Calculated properties

Task: estimate the r²SCAN+rVV10 result for Rh on Ge's site in cristobalite-like GeSe2 in I-42d (remark: this charge state isn't settled).
Answer: d_min(Rh–Se), q = -1 2.35 Å and rhodium displacement from the lattice site in the -1 charge state 0.41 Å

Task: estimate the B3LYP-D4/C-PCM result for the fifth transition state in the aqueous cleavage of the Ge-Ge bond of Ge(OH)3-GeH3 (a cluster model of germanium) by water (helped by H3PO4) (3 further explicit waters, etchant at 1 mol/L, associative path; at this point: 2 H transfers).
Answer: Ge–Ge distance to the leaving group 4.885 Å and imaginary frequency magnitude 616 cm^-1

Task: estimate the DFT-r2SCAN result for an In-for-Ga substitution paired with a native O interstitial in β-Ga2O3 (lowest formation energy configuration for each q) (remark: the pair may not be bound; not checked against measurements).
Answer: relaxation volume in charge state 0 15.6 Å³, slope of the defect formation energy versus biaxial strain in the (001) plane (tensile positive) for charge state 0 -216 meV/% and strain coefficient of the formation energy for uniaxial stress along [100], tension positive, charge state q = 0 -17 meV/%

Task: estimate the HSE06 ΔSCF result for a Si atom (bonded to 3 O at 1.58 to 1.62 Å and 1 Cl at 2.00 Å; bonded to the added Cl; 4.2 Å into the amorphous SiO2 from the interface) at a Si dangling bond (backed by three O) with added Cl (charge 0; 4.6 Å into the amorphous SiO2 from the interface) in a stack of SiO2 on strained Si0.75Ge0.25(110) lattice-matched in plane to Si (remark: atoms' shifts narrowly missed their lab check; one small model of the interface; the frozen core made Si's shifts 12% too large in test molecules; includes this model's interface dipole).
Answer: ΔE_B(Si 2p) with respect to the mean E_B inside the Si0.75Ge0.25 without the defect 3.66 eV

Q: What does RPBE//r²SCAN+rVV10 give for the reaction H2S(g) → SH* + H* (dissociative adsorption) at the two atoms of one dimer (bare As and bare As) on clean AlAs(001) with the β form of the centred (4×4) reconstruction (the block's centre dimer, cell area 1.28 nm²) (remark: not checked against measurements)?
A: The E(pre-reaction complex) − E(surface) − E(gas-phase reactant) is 0.11 eV and the final-state energy referenced to the separated reactants is 1.23 eV.

Task: estimate the HSE06-D3(BJ)//r²SCAN+rVV10 result for the reaction H* + H* → H2(g) (recombinative desorption) at two top atoms that face each other across a trough (Ge-H and Ge-H) on H-covered Si(110) (1.25 nm² cell) (remark: not checked against measurements).
Answer: overall reaction energy, products separated 1.80 eV, reaction energy with products still adsorbed 1.76 eV and product desorption energy 0.05 eV

Q: What does CCSD(T)//ωB97X-D3(BJ) give for the protolysis AlH(CH3)2 + (CH3)3CNH2 → AlH((CH3)3CNH)(CH3) + CH4 (gas phase) (remark: the same calculation in ωB97M-V missed its lab check on activation energies)?
A: The enthalpy of the singlet transition state relative to the separated reactants at 298 K is 13.7 kJ mol⁻¹.

Task: estimate the DFT-r2SCAN result for the antipolar Pbca phase of HfO2 with Y substituted on 6.25% of the cation sites and 1.56% of the O sites vacant for charge compensation (+1% biaxial strain relative to the polar phase's (001) plane, lowest-energy orientation for this phase, one Hf30Y2O63 SQS cell) (remark: not checked against measurements).
Answer: short lattice constant of the pseudocubic cell 5.005 Å, intermediate pseudocubic lattice parameter 5.096 Å and pseudocubic long-axis length 5.313 Å

Task: estimate the r²SCAN ΔSCF result for a Si-for-Al substitution paired with an Y-for-Al substitution in 2H-AlN (charge +1, atom: N with 1 Si at 1.73 Å, 2 Al at 1.90 to 1.92 Å and 1 Y at 2.20 Å, 1.7 Å from the defect) (remark: such values missed their lab check).
Answer: ΔBE(N 1s) vs. defect-free bulk 0.64 eV, N 1s BE shift due to initial-state effects, relative to the perfect lattice 0.68 eV and final-state relaxation contribution to the N 1s BE shift from the perfect-lattice value -0.04 eV

Q: What does DD-PBE0 on HSE06 geometries give for a C-for-O substitution paired with a Ge-for-Al substitution in alpha-Al2O3 in R-3c (charge +1, spin 1, about C1 symmetry, nucleus: C with 1 Ge at 1.86 Å and 3 Al at 1.98 to 2.19 Å, part of the defect and with the most spin)?
A: The ¹³C Fermi contact term a is 33.4 MHz, the b(¹³C) (where A∥ = a + 2b) is -35.7 MHz and the Voronoi atomic spin population ρ is 1.461 electrons.

Q: What does LAK on r²SCAN geometries give for an O atom (bonded to 1 In and 2 Ga; 2.87 Å from the defect) at an O vacancy holding two H (charge 0; as two H on metals; the missing O was bonded to 3 Ga; nearest metals Ga at 2.1 Å, Ga at 2.3 Å, Ga at 2.9 Å, Zn at 3.0 Å and Ga at 3.2 Å) in amorphous multicomponent oxide with In, Ga and Zn cations in a mole ratio of 1:4:1 (remark: such values missed their lab check; a learned potential made the glass; includes a lasting rearrangement of the glass; the sign means little, as η is near 1)?
A: The ¹⁷O quadrupolar coupling constant C_Q is -5.42 MHz.

Q: What does rev-vdW-DF2//r²SCAN+rVV10 give for GeH4 on the fluorinated rutile SnO2(110) surface carrying 4.7 terminal and 4.7 bridging F atoms per nm² (non-dissociative adsorption, θ = 0.78 nm⁻²) (remark: not checked against measurements; depends on the slab's thickness; at best metastable, as a reacted form is lower in r2SCAN+rVV10)?
A: The binding energy to the surface (negative if bound) is -0.19 eV.